Simulation summary

When Sr2NiZn [R3m] is calculated with r2SCAN+rVV10, the unscreened Drude ħω_p is 3.82 eV, the minimum unscreened plasma energy over polarizations is 3.74 eV, the lowest plasmon energy is 4.98 eV, the width of the transparent region above the plasmon frequency is 0.00 eV, the plasmonic quality factor −ε1/ε2 at 633 nm is 0.68 and the solar absorptance of an opaque sample is 37 %.
We ran r²SCAN on tetragonal CuIn₄Pd₁₅ [No. 123] and found that its N(EF) is 0.67 per eV per atom.
When Sc4CoRh3 [P4/mmm] is calculated with r²SCAN, the scandium 3d occupation number per atom is 1.8, the barycentre of the filled part of the Sc 3d band referenced to the Fermi energy is -2.38 eV, the cobalt 3d occupation number per atom is 7.9, the barycentre of the filled part of the Co 3d band referenced to the Fermi energy is -1.87 eV, the rhodium 4d occupation number per atom is 8.4 and the barycentre of the filled part of the Rh 4d band referenced to the Fermi energy is -2.83 eV.
We ran r²SCAN on trigonal Ca₂MgZn₆ [No. 164] and found that its ρ × λ (worst axis) is 15.0 ×10⁻¹⁶ Ω m².
When orthorhombic Ba₂Bi₂Mg [No. 72] is calculated with r2SCAN+rVV10, the electron mass parallel to the c-axis is 0.28 m_e, the electron effective mass me* along the b direction is 0.42 m_e and the a-axis electron effective mass is 1.4 m_e.
We ran r2SCAN+U on NiP4O11 [P-1] and found that its elastic stiffness C11 is 103 GPa, its elastic stiffness C12 is 4.7 GPa, its elastic stiffness C13 is 13.6 GPa, its elastic stiffness C22 is 104 GPa, its elastic stiffness C23 is 18.5 GPa and its elastic stiffness C33 is 90.0 GPa.
When alpha-C₃Mg₂ is calculated with r2SCAN shifted to the HSE06 gap, the refractive index extrapolated to infinite wavelength is 2.35, the ε_inf is 5.51, the refractive index at 589 nm is 2.50, the long-wavelength Δn is 0.880, the optical birefringence at 589 nm is 1.085 and the lowest photon energy with direct absorption coefficient α_dir ≥ 1 μm⁻¹ is 3.57 eV.
We ran r2SCAN+rVV10 on monoclinic LaNa₂Te₄Tm [No. 10] (remark: 4f levels left out) and found that its energy above the hull (EAH) is 12 meV atom⁻¹, its D_calc is 5.56 g/cc and its E_form (SOC) is -1.569 eV/atom.
We ran r²SCAN on monoclinic IrLa₂Zn₂ [No. 12] and found that its reflectance at 450 nm is 51 %, its reflectance at 550 nm is 49 %, its reflectance at 633 nm is 53 % and its reflectance at 650 nm is 53 %.
We ran r²SCAN on orthorhombic Pt₃Sr₇ [No. 62] and found that its shortest Sr–Pt bond length is 3.02 Å.
We ran r²SCAN on rhombohedral BiSc₂Se [No. 160] and found that its formation energy per atom is -1.24 eV/atom.
We ran r²SCAN on La4Ga3Al [Pmm2] and found that its logarithmic volume derivative of the magnetic moment is 0.40 and its hydrostatic bulk modulus is 47.2 GPa.
When rhombohedral F₆LiPd [No. 148] is calculated with r²SCAN, the spontaneous magnetization is 0.13 T and the P(EF) is -100 %.
When HgWCl4 [P-1] is calculated with r2SCAN+U+rVV10 shifted to the HSE06 gap, the n at 589 nm along the indicatrix axis 42° from the crystallographic c axis is 2.21, the refractive index at 589 nm in a direction 43° from the b axis is 2.25 and the 589 nm refractive index along an indicatrix axis inclined at 41° to a is 2.88.
We ran HSE06 on tetragonal CoNa₂O₄Pb [No. 82] and found that its calculated energy gap is 0.89 eV.
We ran r²SCAN on monoclinic BaO₉S₃ [No. 4] and found that its volume is 15.8 Å³/atom.